| crystal | space group | functional | remark | mixing enthalpy with respect to Fmmm La2Ni3Pd4 and Fmmm La2Ni3Au4 [meV atom⁻¹] |
|---|---|---|---|---|
| La2Ni3Pd2Au2 | Fmm2, orthorhombic | MS-PBEl | doubtful: it includes the strain energy of another functional's geometry | -22.26 |